| Crystal | Space group | Theory | Remark | Result |
|---|---|---|---|---|
| BaRh2Sb2 | I4/mmm | PBEsol+DMFT | - | maximum dynamically screened moment of a d shell in the paramagnetic state 0.086 μB; max. d-shell μ_inst 1.172 μB; ratio of the quasiparticle effective mass to the band mass 1.088 |
| FeNb₅ | No. 123 | PBEsol+DMFT | - | maximum dynamically screened moment of a d shell in the paramagnetic state 0.635 μB; max. d-shell μ_inst 1.939 μB; ratio of the quasiparticle effective mass to the band mass 1.368 |
| ordered FeTaTe₀.₅Se₂.₅ | No. 6 | PBEsol+DMFT | not the ground state | maximum dynamically screened moment of a d shell in the paramagnetic state 2.538 μB; max. d-shell μ_inst 2.743 μB |
| BaCaRh2Ge2 | P4mm | PBEsol+DMFT | - | maximum dynamically screened moment of a d shell in the paramagnetic state 0.000 μB; max. d-shell μ_inst 1.159 μB; ratio of the quasiparticle effective mass to the band mass 1.027 |